Simulation summary

| crystal | space group | system | functional | remark | result |
|---|---|---|---|---|---|
| CuInP2S6-type monolayer of CuInP2Se6 in its polar form | - | the polar form is taken with its dipole pointing up, in an applied vertical field D/ε0, positive upward, atoms held fixed, steps are vacuum above minus below, without the applied field's own drop | r²SCAN+rVV10 | not checked against measurements | potential step under an external out-of-plane electric field of -2 V/nm -723.7 mV; potential step under an external out-of-plane electric field of -1 V/nm -174.8 mV; potential step under an external out-of-plane electric field of -0.4 V/nm 154.7 mV; potential step under an external out-of-plane electric field of 0 V/nm 374.1 mV; potential step under an external out-of-plane electric field of 0.4 V/nm 593.7 mV; potential step under an external out-of-plane electric field of 1 V/nm 923.0 mV |
| a-InGaZnO (In:Ga:Zn = 5:1:6) | - | O atom (bonded to 2 In and 2 Zn; 3.60 Å from the defect) at an O vacancy (charge 0; the missing O was bonded to 3 In; nearest metals In at 1.3 Å, In at 2.2 Å, In at 3.0 Å, Zn at 3.3 Å and In at 3.3 Å) | HSE06 on r²SCAN geometries | such values missed their lab check; a learned potential made the glass; includes a lasting rearrangement of the glass | ¹⁷O QCC (C_Q) -1.21 MHz |
| substitutional defect (CO)_N in an unsupported h-BN monolayer | - | - | HSE06 | the conduction band edge is a weakly bound state; such values missed their lab check | donor ionization energy (1+/0) 5.51 eV; (0/1-) level's depth below the conduction band minimum 2.44 eV |
| Cl in place of one Mo atom 4.6 Å below the Mo/Si-terminated tetragonal MoSi2(110) surface | - | Cl relaxes off the site | RPBE on rescaled rev-vdW-DF2 geometries | the same calculation in rev-vdW-DF2 missed its lab check on pure metals | substitution energy of Cl for Mo (Cl referenced to gas-phase HCl minus ½ H2, Mo to solid Mo) 7.39 eV |
| beta-Ga2O3 | C2/m | pair made of a native oxygen interstitial and an interstitial hydrogen atom (O_i–H_i), charge +1, at a 3-fold site of O, C1 symmetry, local vibrational mode: the 4th highest of 4, a bend or wag of H across its bond to O | r2SCAN | - | harmonic isotopic shift on replacing ¹⁶O with ¹⁸O at a site 1.01 Å from the defect's H -5.1 1/cm |
| isolated slab with 6 metal-atom layers built from bulk P42/nmc Hf0.5Zr0.5O2 in the (101) orientation | - | indexed on a 3.6 × 3.6 × 5.2 Å cell, Hf and Zr in alternate planes, bare, doped with 2 N for O and 1 O vacancy per 45 Å² cell, dopants in the second cation layer | r²SCAN+rVV10 | not checked against measurements; the doped film is only metastable | mean number of cations bound to N 4; average N–ligand distance in the first coordination shell 2.180 angstrom; average net Bader charge per N atom -1.71 e; closest N···N contact distance 3.41 angstrom; shortest N–vacancy distance d(N–V_O) 2.33 angstrom; avg. bond-vector change (far from dopants) 0.01 angstrom |
| Co | P63/mmc | under a constant hydrostatic tension of 2 GPa | RPBE | - | cell length a 2.525 angstrom; cell length c 4.086 angstrom |
| gas-phase reaction ZrHCl3⁻ → ZrCl3 + H⁻ | - | - | ωB97M-V//ωB97X-D3(BJ) | not checked against measurements | E_diss at 0 K 3.68 eV |